DFT results

InMoO4F (space group C2/m), at 6 GPa by PBEsol => static dielectric constant 7.8
Ag2CdGeSeTe3 (space group Cm), +2% uniaxial strain along [100] by Hartree-Fock => energy relative to the unstrained cell 1.858 meV/atom, uniaxial stress, positive in tension 0.834 GPa
Fe2O7Sb2 (space group C2/m, no. 12) by PBEsol (remark: not the ground state) => density of states within about 0.4 eV of the Fermi level 0.486 states/eV per atom, spin polarisation near the Fermi level -86.88 %, largest spin moment on one atom 3.562 μB
InGa6Sb7 (space group I-4m2) by r2SCAN => density 5.529 g/cm³, mean distance to the nearest neighbour 2.673 Å, lattice constant a 4.389 Å, lattice constant c 43.20 Å, mean distance from the Sb site to its 4 nearest neighbours 2.683 Å
MoAlSi (space group Fdd2) by PBEsol => lowest optical phonon at the zone centre (negative if imaginary) 150.2 cm⁻¹, electron-phonon coupling constant λ 0.325, electrons' mean free path at 300 K 5.198 nm
Cs2MgCdAs2 (space group P-4m2) by LDA (remark: doubtful: it includes the strain energy of another functional's geometry) => formation energy -0.59 eV/atom
C4NbTa2Ti (space group Pmm2, no. 25) by r2SCAN => density of states within about 0.2 eV of the Fermi level 0.325 states/eV per atom
indium niobate (InNbO4) (space group Pnc2, no. 30) by WC => calculated smallest direct gap 3.329 eV
CdO6TeTi (space group P312, no. 149) by HSE06 => formation energy -1.78 eV/atom
C2Hf2NNb (space group I4mm, no. 107), same cell size and shape as Hf2ZrC2N by r2SCAN => density of states within about 0.2 eV of the Fermi level 0.291 states/eV per atom, Drude plasma energy (mean over directions) 5.683 eV, Drude plasma energy (in the basal plane) 6.377 eV, Drude plasma energy (along c) 3.943 eV, resistivity times mean free path, ρλ (mean over directions) 11.29 10⁻¹⁶ Ω m², resistivity times mean free path, ρλ (in the basal plane) 9.417 10⁻¹⁶ Ω m²
Ba4ClHN2 (space group R-3m, no. 166) by r2SCAN+D3(BJ)-ATM => formation energy -1.18 eV/atom
VRu2 (space group Immm), -1.6% biaxial strain in the (100) plane by r2SCAN => lattice constant a 2.758 Å, lattice constant b 3.617 Å, lattice constant c 7.998 Å, density 10.54 g/cm³, mean distance to the nearest neighbour 2.627 Å, shortest distance from Ru to its first shell of neighbours 2.627 Å
Ag5MgSr (space group I-4m2, no. 119) by HSE12s => volume 21.5 Å³/atom
KCaBr3 (space group Cmcm), -0.75% biaxial strain in the (001) plane by r2SCAN => volume 32.0 Å³/atom
zinc-blende ZnSe, uniaxial [001] strain of +1.5% by LDA (remark: doubtful) => static dielectric constant 10.1 [experiment: unstrained ZnSe (zincblende, F-43m): static permittivity = 9.2]
InSiS3 (space group P-31m), +1% biaxial strain in the (0001) plane by HSE06+D3 => volume 22.6 Å³/atom